First-principles data

Crystal	Space group	Case	Functional	Remark	Result
BaCdCu2Zn	I-4m2	-	DFT (PBEsol)	doubtful: it relaxed to a cell whose proportions differ from the given one's by over 8%; without LO-TO splitting	highest zone-center phonon frequency 162 cm-1
Zr3Pt2PdZn3	P-62m	-	HISS	-	calculated band gap 0.0 eV
BaYF5	P4/mmm	(001) plane strained biaxially by -1.5%	hybrid DFT (HSE06)	-	calculated band gap 8.7 eV
NaCd2InS4	I-42m	-	DFT (PBEsol)	-	elastic constant C33 52.37 GPa; elastic constant C44 20.20 GPa; Poisson's ratio (Hill average) 0.375; longitudinal speed of sound in a polycrystal 4.058 km/s; transverse speed of sound in a polycrystal 1.814 km/s; elastic Debye temperature 207.0 K
Li4CuSi	P4/mmm	-	HISS	-	calculated band gap 0.0 eV
C2SbO3	C2/m	-	rVV10	doubtful: it relaxed to a cell whose proportions differ from the given one's by over 8%	mean electron effective mass 1.24 m_e
Fr2CuF5	P4/mmm	-	DFT (PBEsol)	doubtful	formation energy -2.1 eV/atom
Zn6Te5S	Cm	-1% biaxial strain in the (001) plane	PET-MAD-S 1.6+D3(BJ) (machine-learned potential)	without LO-TO splitting	highest zone-center phonon frequency 294 cm-1
Hf2PdNi3Al2	P-4m2	-	PET-OMat-S (machine-learned potential)	-	formation energy -0.7 eV/atom
WNi3In2	P4/mmm	fixed WNi3Mg2 cell	DFT (r2SCAN)	-	density of states within about 0.2 eV of the Fermi level 0.632 states/eV per atom
Ta2V3Mo	R-3m	-	SevenNet-0 (machine-learned potential)	-	bulk modulus 214 GPa
Tl2Ga2AlN5	R3m	-	DFT (r2SCAN)	without LO-TO splitting	highest zone-center phonon frequency 753 cm-1
Cu2Ge	Fm-3m	-	hybrid DFT (HSE06)	-	volume 15 Å³/atom
ZrRuCuZn	Pmmm	-	SG4	-	formation energy -0.2 eV/atom
Ga2Al2Te5Se	Cm	-	r2SCAN+D3(BJ)	-	formation energy -0.5 eV/atom
CoNi5	Cmmm	-	DFT (r2SCAN)	without LO-TO splitting	highest zone-center phonon frequency 297 cm-1